First-principles data

Formula	Symmetry	System	Theory	Remark	Result
single substitutional Ni impurity in the surface plane of Rh(111)	-	-	rev-vdW-DF2	this method missed its lab check on pure metals	substitution energy (Ni taken from ferromagnetic solid Ni, Rh returned to solid Rh) 0.07 eV; segregation energy (from the like site 4.3 Å deep, negative if this site is favored) -0.21 eV
O-precovered Mo(110) (θ = 0.5 ML, threefold hollows, 2×1 structure)	-	reaction aniline → C6H6N* + H* (by C-H scission, on the surface's metal atoms), slab cell with a surface area of 1.12 nm²	r2SCAN+rVV10	not checked against measurements	reaction energy (from the separated reactants to the adsorbed products, with the surface annealed) -1.18 eV
(111) face of bare silver	-	ordered monolayer of the thiol C8H18S (R-SH → RS* + ½ H2, R = octyl), 2-molecule cell, 3.97 molecules/nm²	rev-vdW-DF2	not checked against measurements; without the metal adatoms that real thiolates bind	reaction energy per molecule (from the uncoated surface and the gas, negative if favourable) -1.28 eV; reaction energy per area (from the uncoated surface and the gas, negative if favourable) -5.1 eV/nm²
gaseous GeClI3	-	name: chlorotriiodogermane	r2SCAN-D4//ωB97X-D3(BJ)	not checked against measurements; probably a little low, as the bonds to iodine come out too short	vertical electron affinity 1.74 eV; anion vertical detachment energy 3.13 eV
amorphous In-Ga-Zn oxide (In:Ga:Zn = 2:1:3)	-	In atom (neighbours O at 2.17, 2.18, 2.20, 2.20, 2.20 and 2.26 Å; nearest metal Zn at 3.16 Å; 5.67 Å from the defect) at an O vacancy holding one H (charge 0; as H on metal; the missing O was bonded to 2 In and 1 Zn; nearest metals Zn at 1.8 Å, In at 2.1 Å, In at 2.3 Å, In at 3.4 Å and Zn at 3.4 Å)	HSE06 on r2SCAN geometries	not checked against measurements; a learned potential made the glass; it may ionize in a larger cell; this method's Ga and In couplings were 30 to 70% too small in two measured radicals; the isotropic part lacks core polarization; this form is never the stable one in HSE06	isotropic ¹¹⁵In hyperfine coupling 87.0 MHz; principal ¹¹⁵In hyperfine value (smallest in size) 84.0 MHz; principal ¹¹⁵In hyperfine value (middle in size) 84.0 MHz; principal ¹¹⁵In hyperfine value (largest in size) 92.0 MHz
amorphous InGaZnO4 with 6.9 OH/nm²	-	reaction [C4H9S]* + Ru(EtCp)2 → EtCp* + [C4H9S]Ru(EtCp) (Ru(EtCp)2 = bis(ethylcyclopentadienyl)ruthenium) at a full inhibitor layer of butanethiol (bound by BuSH + OH* → C4H9S* + H2O; 5.2 per nm²), less one molecule per cell,, 1.16 nm² periodic slab, gas held at 10 Pa	transition-state theory on HSE06-D3(BJ)//r2SCAN+rVV10	not checked against measurements; a lower path may exist; from a constrained structure, not a true saddle; one patch of a glass that a learned potential made; the final products' energy is unknown; the slab has a lower form; with estimated vibrations	log10 of the net rate per site in s⁻¹, ignoring competing reactions (150 °C) -54.2; log10 of the net rate per site in s⁻¹, ignoring competing reactions (250 °C) -44.1; log10 of the net rate per site in s⁻¹, ignoring competing reactions (350 °C) -37.3
reaction Co(CO)4(gas) + 2 SiH3N(CH3)2(gas) ⟶ CoSi2(solid) + 2 HN(CH3)2(gas) + 4 CO(gas) + 2 H2(gas)	-	-	ωB97M-V with measured sublimation enthalpies and rev-vdW-DF2's formation energy of the solid	this method missed its lab check	reaction enthalpy at 298 K -1.00 eV
a-In–Ga–Zn–O with cation ratio In:Ga:Zn = 3:1:1	-	O atom (bonded to 3 In; 3.47 Å from the defect) at an O vacancy holding one H (charge +1; as H on metal; the missing O was bonded to 3 In and 1 Ga; nearest metals Ga at 2.0 Å, In at 2.3 Å, In at 2.4 Å, In at 2.5 Å and In at 2.9 Å)	HSE06 on r2SCAN geometries	such values missed their lab check; a learned potential made the glass	quadrupole coupling C_Q of ¹⁷O 5.18 MHz
Ta2C	P-3m1	Co on the Ta site	optB86b-vdW on r2SCAN geometries	not checked against measurements	solution energy (against bulk Co and bulk Ta) 2.51 eV
tetragonal (P42/nmc) ZrO2 with Mg on 3.12% of the cation sites and compensating vacancies on 1.56% of the O sites	-	stress-free, one quasi-random Zr31MgO63 cell	r2SCAN+rVV10	this method missed its lab check	mean static permittivity (at fixed strain) 47.2; lowest principal static permittivity (at fixed strain) 19.2; middle principal static permittivity (at fixed strain) 59.9; highest principal static permittivity (at fixed strain) 62.6
α-cristobalite SiO2(101) slab with single (Q3) silanols at a coverage of 4.9 nm⁻²	-	V atom (bonded to O and 3 Cl, and to O of the surface) of intact adsorbed VOCl3, adsorption density 0.61 nm⁻²	r2SCAN ΔSCF on r2SCAN+rVV10 geometries	its lab check passed, but had no case like this; its calibration, in a metal, may not carry over; less sure, as electrons probably drifted into a level that the hole pulls down; less sure for a transition metal in a compound	core-level V 2p3/2 binding energy (from the vacuum level of the adsorbate-free surface, calibrated to one measured line) 523.63 eV
pristine TiN(100)	-	reaction Si(nPr)Cl3 → Si(nPr)Cl2* + Cl* (Si(nPr)Cl3 = trichloro(propyl)silane), slab cell with a surface area of 1.16 nm²	r2SCAN+rVV10	-	Bader charge of the reacting Ti atom at the transition state 1.87 e; Bader charge of the reacting Si atom at the transition state 2.97 e; Bader charge of the reacting Cl atom at the transition state -0.75 e
a-In–Ga–Zn–O with cation ratio In:Ga:Zn = 4:1:1	-	In atom (bonded to 5 O and 1 H; to 5 O without the defect; 2.37 Å from the defect) at interstitial H (charge -1; as H on metal; nearest metals Zn at 1.7 Å, In at 2.3 Å, In at 2.4 Å, In at 2.5 Å and In at 3.0 Å)	r2SCAN meta-GGA	such values missed their lab check, which had only other elements; a learned potential made the glass; usually not the lowest form at this charge; includes a lasting rearrangement of the glass	quadrupole coupling C_Q of ¹¹⁵In -170 MHz; field-gradient asymmetry η 0.30
Heusler AlScPd2	-	-	RPBE + Boltzmann transport with electron-phonon scattering	the same calculation in r2SCAN missed its lab check on Hall coefficients for a constant mean free path; the lattice has imaginary phonons at 295 K in one or more functionals	ordinary weak-field Hall coefficient at 295 K (negative if electron-like) 1.31 ×10⁻¹⁰ m³/C; phonon-limited Hall mobility at 295 K 6.1 cm²/(V s)
CuHf2Si4	Cmcm	DFT-r2SCAN optimised structure, c0 < a0 < b0	HSE06 hybrid DFT	-	ballistic conductance per area (across the (111) plane) 0.349 ×10¹⁵ S/m²
otherwise H-terminated Si(001)-(2×1)	-	reaction Br* + H* → HBr(g) (recombinative desorption) at the two atoms of one dimer (Ge-Br and Ge-H), lateral cell area of 2.36 nm²	transition-state theory on HSE06-D3(BJ)//r2SCAN+rVV10	r2SCAN+rVV10 missed its lab check on barriers; the products lie above the transition state; the saddle may be that of another motion	log10 of the rate constant of crossing the barrier in s⁻¹ (400 °C) -0.8; log10 of the rate constant of crossing the barrier in s⁻¹ (600 °C) 2.7; log10 of the rate constant of crossing the barrier in s⁻¹ (800 °C) 4.9; log10 of the rate constant of crossing the barrier in s⁻¹ (1000 °C) 6.3